First-principles data

B3LYP-D4/C-PCM with 12 explicit outer waters gives the [Ag(C3H4N2)(OH)] species in an aqueous medium (linear, singlet, ligand bound by 1 ring N, protonated at ring N; ligand, in any protonation state: imidazole) a mean bond length from Ag to the ligand's ring N of 2.090 Å, a mean bond length from Ag to hydroxide of 2.078 Å, a number of hydrogen bonds donated to the outer waters of 2 and a number of hydrogen bonds accepted from the outer waters of 2.